First-principles data

DFT-r2SCAN run on BaAg2Sn2 (I4/mmm), (101) surface, ending in Ba over Ag and, on the other side, ending in Ag over Sn finished: average surface energy of the two slab faces = 0.75 J m⁻², mean tensile surface stress averaged over in-plane directions = 0.6 N/m
DFT-HSE06 run on PdSeO4 (C2/c), (11-1) surface, ending in SeO2 over O, from the bulk band edges finished: IP = 8.19 eV